CdO (space group P3m1) / r²SCAN / average phonon frequency of the Cd atoms: 119 1/cm / average phonon frequency of the O atoms: 390 1/cm
Hg4BeSe5 (space group I-4) / r2SCAN with spin–orbit coupling (remark: The undoped crystal's own electrons and holes change the coefficient by 10 μV/K or more up to 10¹⁹ per cm³ at 300 K, up to 10¹⁹ at 600 K and up to 10²⁰ at 900 K, and the second set's often at heavier doping and lower temperature too. Those values, of which some even have their sign reversed, hang on the gap, and on giving electrons and holes the same relaxation time. r2SCAN usually makes a gap too narrow. HSE06 gives these bands a gap of 0.50 eV) / intrinsic carrier conc. (T = 300 K): 2.4e+17 cm^-3 / intrinsic carrier conc. (T = 600 K): 1.8e+18 cm^-3 / intrinsic carrier conc. (T = 900 K): 5.6e+18 cm^-3
monoclinic K2Cu3P4O12F4 (space group P21/c, no. 14) / r²SCAN / u_rms(P) along a at 298 K: 0.098 angstrom / P rms displacement from equilibrium along b, ⟨u_b²⟩^(1/2), at 298 K: 0.094 angstrom / rms vibrational amplitude of phosphorus in the c direction at 298 K: 0.098 angstrom / u_rms(O) along a at 298 K: 0.127 angstrom / O rms displacement from equilibrium along b, ⟨u_b²⟩^(1/2), at 298 K: 0.119 angstrom / rms vibrational amplitude of oxygen in the c direction at 298 K: 0.128 angstrom
Be2GeSiAs4 (space group I-4), electrons / r2SCAN with spin–orbit coupling (remark: The undoped crystal's own electrons and holes change the coefficient by 10 μV/K or more up to 10¹⁸ per cm³ at 900 K, and the second set's often at heavier doping and lower temperature too. Those values hang on the gap, and on giving electrons and holes the same relaxation time. r2SCAN usually makes a gap too narrow. HSE06 gives these bands a gap of 1.15 eV) / (S²σ/τ)_max at T = 300 K subject to abs(S) ≥ 100 μV/K: 2.2 ×10¹⁰ W/(m K² s) / (S²σ/τ)_max at T = 600 K subject to abs(S) ≥ 100 μV/K: 6.1 ×10¹⁰ W/(m K² s)